Calculated properties

We ran DFT (PBEsol) on ScN (scandium nitride) in P6_3mc (on the lattice of InN) and found that its mean distance to the nearest neighbour is 2.146 Å and its mean distance from the Sc site to its 4 nearest neighbours is 2.159 Å.
We ran PBE+D3(BJ) on NbWS2Te2 in P3m1 (+1% uniaxial strain along [1-100], other dimensions held) and found that its mean distance to the nearest neighbour is 2.548 Å, its shortest distance from Nb to its first shell of neighbours is 2.443 Å and its longest distance from Nb to its first shell of neighbours is 2.452 Å.